First-principles data

Ga3 In1 P3 Sb1 (R3m, no. 160) by PET-OMat-S (machine-learned potential) -> isotropic shear modulus μ (Hill approximation) 35.27 GPa, isotropic Young's modulus in the Voigt–Reuss–Hill (VRH) scheme 88.26 GPa, maximum zone-centre vibrational frequency of the computational cell 316.2 cm⁻¹, energy of mixing ΔE_mix (reference states: In4SbP3 and Ga4SbP3, both in space group P-43m) 16.09 meV atom⁻¹, Poisson's ratio from the Hill-averaged bulk and shear moduli 0.251, Vickers hardness (empirical model) 5.325 GPa